HSE06-D3(BJ)//r²SCAN+rVV10 gives the reaction BH3(g) + Cl* → BH2* + HCl(g) (exchange with a surface group; the two bonds swap partners) at a surface Ge atom on Ge(001)-(2×1):Cl (A = 2.56 nm² per surface cell) (remark: not checked against measurements) an adsorption energy before reaction (negative if bound) of -0.49 eV and an energy of reaction between isolated reactants and isolated products of 0.22 eV.
RPBE//r²SCAN+rVV10 predicts that the reaction O-SiH2(NEt2)* + H2O → O-SiH2(OH)* + HNEt2 (co-reactant's ligand exchange; following O-H* + SiH2(NEt2)2 → O-SiH2(NEt2)* + HNEt2; the grafted Si is bonded to one O of the surface) on hydroxylated α-Al2O3(0001), with 15.3 bridging OH per nm² (in-plane supercell area of 1.37 nm²) (remark: not checked against measurements) has a reactant adsorption energy (negative if bound) of -0.21 eV, an E(separated products) − E(separated reactants) of -0.85 eV, an E_rxn at the preferred site among those considered (non-interacting reactants to non-interacting products) of -0.93 eV, a reaction energy from isolated reactants to adsorbed products (before desorption) of -0.49 eV and a desorption energy of the gaseous byproduct of -0.36 eV.
RPBE//r²SCAN+rVV10 gives the reaction O-SiMe2(OMe)* + O3 → O-SiMe(OMe)(OOOMe)* (oxidant's insertion; following O-H* + SiMe2(OMe)2 → O-SiMe2(OMe)* + MeOH; the grafted Si is bonded to one O of the surface) on SiO2(101) surface (α-cristobalite) bearing 4.9 OH/nm² as single silanols (A = 1.63 nm² per surface cell) (remark: not checked against measurements) an adsorption energy before reaction (negative if bound) of 0.09 eV and an energy of reaction, from isolated reactants to product of -2.11 eV.
HSE06-D3(BJ)//r²SCAN+rVV10 predicts that the ligand transfer F* + BCl3 → Cl* + BFCl2, which hands Cl to a top Hf atom (originally bonded to 6 F; already with 1 Cl in place of as many F) on HfF4(100) slab (surface area of 1.52 nm² per cell) (remark: not checked against measurements) has an adsorption energy before reaction (negative if bound) of -0.54 eV, an E_rxn, isolated reactants to isolated products of -0.06 eV, a reaction energy from the separated reactants to the adsorbed products, before desorption of -0.36 eV and a desorption energy of the product molecule of 0.30 eV.
RPBE//r²SCAN+rVV10 predicts that the reaction Si-H* + Ti(NMe2)4 → Si-Ti(NMe2)3* + HNMe2 (ligand exchange on a hydrogen-ended surface) on H:Si0.5Ge0.5(100)-2×1 (two H per dimer, one on each atom) (A = 1.22 nm² per surface cell) (remark: not checked against measurements; one random arrangement of the alloy) has an adsorption energy before reaction (negative if bound) of 0.54 eV, an energy of reaction between isolated reactants and isolated products of 0.70 eV, a reaction energy from separated reactants to adsorbed products, before desorption of 1.41 eV and a desorption energy E_des (gaseous product) of -0.70 eV.
ωB97M-V//r²SCAN+rVV10 predicts that the reaction SiH4(g) → SiH3* + H* (dissociative adsorption; SiH3 goes to the Sb atom and H to the Al atom) at two bonded surface atoms (bare Al and bare Sb) on AlSb(110) clean surface (A = 1.61 nm² per surface cell) (remark: not checked against measurements) has an adsorption energy before reaction (negative if bound) of -0.44 eV and an energy of reaction, from isolated reactants to product of -0.68 eV.
r²SCAN+rVV10 predicts that the reaction TiCl4 → TiCl3* + Cl* (dissociative adsorption) on bare Ir(111) (1.02 nm² cell) (remark: not checked against measurements) has an adsorption energy before reaction (negative if bound) of -2.37 eV, an energy of reaction, from isolated reactants to product of -2.20 eV and a reaction energy at the most stable site found, from separated reactants to product of -2.26 eV.
rev-vdW-DF2//r²SCAN+rVV10 gives the reaction O-Ti(C5Me5)(OMe)2* + H2O → O-Ti(C5Me5)(OH)(OMe)* + MeOH (co-reactant's ligand exchange; following O-H* + Ti(C5Me5)(OMe)3 → O-Ti(C5Me5)(OMe)2* + MeOH; the grafted Ti is bonded to one O of the surface) on hydroxylated (001) surface of anatase TiO2, bearing 4.7 terminal OH groups per square nanometre (A = 1.28 nm² per surface cell) (remark: not checked against measurements) an adsorption energy before reaction (negative if bound) of -0.73 eV, an energy of reaction between isolated reactants and isolated products of 0.08 eV, a reaction energy from separated reactants to adsorbed products, before desorption of -0.06 eV and a desorption energy E_des (gaseous product) of 0.15 eV.
HSE06-D3(BJ)//r²SCAN+rVV10 predicts that the etch step (*N)2(*NH)SiH + HCl(g) → (*N)2(*NH)SiCl + H2(g) (HCl replacing H) on β-Si3N4(0001) surface with 6.0 Si-H and 6.0 NH groups per nm² (simulation cell of 1.50 nm²) (remark: not checked against measurements) has a reactant adsorption energy (negative if bound) of -0.36 eV, an E(separated products) − E(separated reactants) of -0.95 eV, a reaction energy from separated reactants to adsorbed products of -1.03 eV and a desorption energy E_des of the volatile product of 0.09 eV.
r²SCAN+rVV10 gives the reaction NH3(g) + Cl* → NH2* + HCl(g) (exchange with a surface group; the molecule's H atom bonds to the surface group's Cl atom, and the rest of the molecule stays on the surface) at a surface In atom on otherwise clean InN(11-20) (a neighbouring N bears H, 1.40 nm² cell) (remark: not checked against measurements; the reference surface relaxed to a lower form; the surface rearranged as it relaxed) an adsorption energy before reaction (negative if bound) of -1.76 eV and an energy of reaction between isolated reactants and isolated products of 1.32 eV.
HSE06-D3(BJ)//r²SCAN+rVV10 gives the etch step CH3F(g) → CH3 (near the surface, with no covalent bond to it) + F (on 2 Mo) (CH3F breaking its C-F bond) on monolayer MoS2, with one top S in 16 missing (1.40 nm² cell) (remark: not checked against measurements) a reactant adsorption energy (negative if bound) of -0.24 eV and a ΔE_rxn from isolated reactants to product of 0.38 eV.
ωB97M-V//r²SCAN+rVV10 gives the reaction NH3(g) + CH3* → NH2* + CH4(g) (exchange with a surface group; the molecule's H atom bonds to the surface group's C atom, and the rest of the molecule stays on the surface) at a surface Sc atom next to N on otherwise unpassivated GaN(10-10) surface (neighbouring N atom carrying H, lateral cell area 1.32 nm²) (remark: not checked against measurements) an adsorption energy before reaction (negative if bound) of -1.72 eV, an energy of reaction between isolated reactants and isolated products of -1.94 eV, a reaction energy from separated reactants to adsorbed products, before desorption of -2.33 eV and a desorption energy E_des (gaseous product) of 0.39 eV.
RPBE//r²SCAN+rVV10 gives the reaction AsH2C(CH3)3(g) + CH3* → AsHC(CH3)3* + CH4(g) (exchange with a surface group; the molecule's H atom bonds to the surface group's C atom, and the rest of the molecule stays on the surface) at a surface Ga atom on otherwise unpassivated GaSb(110) surface (neighbouring Sb atom carrying H, lateral cell area 1.58 nm²) (remark: not checked against measurements) an adsorption energy before reaction (negative if bound) of -0.06 eV, an energy of reaction between isolated reactants and isolated products of -0.54 eV, a reaction energy from separated reactants to adsorbed products, before desorption of -0.37 eV and a desorption energy E_des (gaseous product) of -0.17 eV.
r²SCAN+rVV10 gives the reaction OH* + MeOH → OMe* + H2O (surface group's replacement) on hydroxylated h-La2O3(0001) with 10.0 OH/nm² (A = 1.20 nm² per surface cell) (remark: not checked against measurements) an adsorption energy before reaction (negative if bound) of -1.08 eV, an energy of reaction between isolated reactants and isolated products of -0.09 eV, a reaction energy from separated reactants to adsorbed products, before desorption of -0.53 eV and a desorption energy E_des (gaseous product) of 0.43 eV.
HSE06-D3(BJ)//r²SCAN+rVV10 with a CCSD(T) cluster correction gives the reaction Si-H* + AlMeCl2 → Si-AlCl2* + CH4 (ligand exchange on a hydrogen-ended surface) on hydrogen-passivated Si(100)-2×1 surface with one H bonded to each dimer Si atom (in-plane supercell area of 1.18 nm²) (remark: not checked against measurements) a reactant adsorption energy (negative if bound) of -0.71 eV, an E(separated products) − E(separated reactants) of -0.68 eV, a reaction energy from isolated reactants to adsorbed products (before desorption) of -0.84 eV and a desorption energy of the gaseous byproduct of 0.16 eV.
RPBE//r²SCAN+rVV10 gives the reaction Ga(CH3)3(g) + H* → Ga(CH3)2* + CH4(g) (exchange with a surface group; the molecule's C atom bonds to the surface group's H atom, and the rest of the molecule stays on the surface) at a surface N adatom on H-passivated GaN(0001) (2×2) surface with N adatoms (A = 1.05 nm² per surface cell) (remark: not checked against measurements) an adsorption energy before reaction (negative if bound) of 0.48 eV.